First-principles data

Calculations on the (001) surface plane of MoW2Si6 (space group No. 21) (film 13.3 angstroms in thickness) with DFT-LDA yield a work function Φ of 4.4 eV. With DFT (PBE), we obtain for the (110) surface plane of CsCl-type iron rhodium (film 12.6 angstroms in thickness) a work function Φ of 4.8 eV. Calculations on the (110) surface plane of CoHfSi (space group No. 216) (film 6.1 angstroms in thickness) with DFT (PBEsol) yield a work function Φ of 4.1 eV. Calculations on the (110) surface plane of MoGeSi (space group No. 107) (film 9.3 angstroms in thickness) with DFT (PBE) yield a work function Φ of 4.2 eV.